Calculated properties

ωB97M-V/SMD//B3LYP-D4 with no outer waters predicts that [Cu(OH)2(H2O)3] dissolved in water (square pyramidal, doublet) has an intrinsic atomic orbital charge on Cu of 1.42 e, a mean intrinsic atomic orbital charge per water ligand of 0.06 e, a mean intrinsic atomic orbital charge per hydroxide ligand of -0.80 e, an intrinsic atomic orbital charge on the most positive H of 0.430 e and a spin population on Cu of 0.75.
ωB97M-V/SMD//B3LYP-D4 with no outer waters predicts that aqueous [Cu(NH3)(H2O)2]⁺ (distorted T-shaped, singlet) has an intrinsic atomic orbital charge on Cu of 0.72 e, an intrinsic atomic orbital charge on the ammonia ligand of 0.15 e, a mean intrinsic atomic orbital charge per water ligand of 0.06 e and an intrinsic atomic orbital charge on the most positive H of 0.441 e.